DFT results

- Cs3YI6 (space group R-3): r²SCAN+rVV10 density 3.95 g/cm³, energy above competing phases 57 meV/atom, cohesive energy 3.24 eV/atom
- Ra2 S4 Si1 (space group P21/m, monoclinic): r²SCAN density 4.95 g/cm³, energy above competing phases 5 meV/atom, cohesive energy 4.61 eV/atom
- B3 Be1 Ta2 (space group Fmmm, orthorhombic): r²SCAN density 11.81 g/cm³, energy above competing phases 6 meV/atom, cohesive energy 7.11 eV/atom, states at Fermi level 0.20 per eV per atom
- Ni1 Te1 Th1 (space group P-3m1, trigonal): r²SCAN+rVV10 density 8.41 g/cm³, energy above competing phases 227 meV/atom, cohesive energy 5.35 eV/atom, states at Fermi level 0.70 per eV per atom
- Ba2 H1 Pt1 (space group P-3m1, trigonal): r²SCAN+rVV10 density 6.69 g/cm³, cohesive energy 3.82 eV/atom, states at Fermi level 0.742 per eV per atom
- B2 N3 Ni2 Y3 (space group I4/mmm, tetragonal): r²SCAN density 6.18 g/cm³, energy above competing phases -4 meV/atom, cohesive energy 6.21 eV/atom, states at Fermi level 0.26 per eV per atom
- Au3 P2 (space group R-3m, rhombohedral): r²SCAN density 11.08 g/cm³, energy above competing phases -2 meV/atom, cohesive energy 3.54 eV/atom, states at Fermi level 0.37 per eV per atom
- Ge2 O7 Sr1 Zr1 (space group C2, monoclinic): r²SCAN density 4.72 g/cm³, energy above competing phases 12 meV/atom, cohesive energy 5.86 eV/atom
- LaIrGe (space group I41md): r²SCAN+rVV10 density 9.96 g/cm³, cohesive energy 6.21 eV/atom, states at Fermi level 0.40 per eV per atom
- KMgH2F (space group P4/mmm): r²SCAN+rVV10 density 2.24 g/cm³, energy above competing phases 20 meV/atom, cohesive energy 3.10 eV/atom
- Au2 Cd2 Np1 (space group C2/m, monoclinic): r²SCAN density 12.95 g/cm³, energy above competing phases 11 meV/atom, cohesive energy 3.06 eV/atom, states at Fermi level 0.43 per eV per atom
- NaC6 (space group R-3m): r²SCAN+rVV10 density 2.20 g/cm³, cohesive energy 6.75 eV/atom, states at Fermi level 0.22 per eV per atom
- CsCu5TeSe2 (space group Pm): r²SCAN density 6.71 g/cm³, cohesive energy 3.38 eV/atom, states at Fermi level 0.016 per eV per atom
- Ce1 Si2 Zr1 (space group P21/m, monoclinic): r²SCAN density 5.81 g/cm³, energy above competing phases 57 meV/atom, cohesive energy 5.55 eV/atom, states at Fermi level 0.80 per eV per atom
- Hg1 In2 S4 (space group Fd-3m, cubic): r²SCAN+rVV10 density 5.74 g/cm³, energy above competing phases -32 meV/atom, cohesive energy 3.27 eV/atom; vs measured: density 5.815 g/cm³ (spinel, calculated from lattice parameter, X-ray density)
- ilmenite-type ZnSiO3: r²SCAN density 5.24 g/cm³, energy above competing phases 115 meV/atom, cohesive energy 5.31 eV/atom; vs measured: density 5.253 g/cm³ (ilmenite, X-ray density, powder X-ray diffraction)